Calculations on the point defect Ge_Si (4-fold site) in lanthanum platinum silicide LaPt₂Si₂ (space group P4/nmm, No. 129) (Ge doping level: 25%) with r2SCAN yield a density of states within about 0.4 eV of the Fermi energy of 0.465 states/eV per atom.

With r2SCAN, we obtain for the (100) facet of palladium platinum silicide PdPtSi₂ (space group Pmn2₁, No. 31) (t_film = 3.6 Å) (remark: doubtful: it includes the strain energy of another functional's geometry) a γ_surf of 1.26 J m-2.

With PBEsol, we obtain for the (111) facet of AuCu3-type ScIn₃ (t_film = 5.1 Å) (remark: doubtful) a density of states within about 0.2 eV of the Fermi energy of 0.988 states/eV per atom.

With LDA, we obtain for a freestanding sheet of 3R-MoSSe (space group R3m, No. 160) (layer number N = 1) an energy of cleavage of 0.30 J m-2.

With PBE, we obtain for a freestanding sheet of iron dichloride (space group R3̄m, No. 166) (4L) a net magnetization of 1.33 Bohr magnetons per atom.

With PBE, we obtain for Ca substituting for Na (site 2 of 2) in NaS (space group Cmcm) (under +1.5% of biaxial strain in the (11-20) plane, 25% Ca) a total spin moment per cell of 0.986 Bohr magnetons and a max. atomic spin moment m_s of 0.337 Bohr magnetons.

Calculations on monoclinic hafnium dioxide with PBEsol yield an E_form of -3.67 eV per atom. As measured, it has a formation enthalpy of -1113 kJ/mol, or -3.8457 eV/atom (monoclinic, 298 K).

With PBE, we obtain for the (001) facet of calcium magnesium oxide CaMgO₄ (space group P2₁/c, No. 14) (t_film = 5.2 Å) an E_vac − E_VBM of 4.56 eV.